Calculated properties

HSE06 predicts that Hf_La–H_i in A-La2O3 (charge -1, spin 1/2, about Cs symmetry, nucleus: La with 7 O at 2.34 to 2.76 Å, 3.75 Å from the atom with the most spin) (remark: hardly checked against measurements for such a metal; a lower, rearranged state exists; the cell is far too small for this state; the orbital term is left out, and may be large; the isotropic part lacks core polarization) has a principal ¹³⁹La hyperfine value (smallest in size) of 10.2 MHz, a principal ¹³⁹La hyperfine value (middle in size) of 14.5 MHz and a principal ¹³⁹La hyperfine value (largest in size) of 28.5 MHz.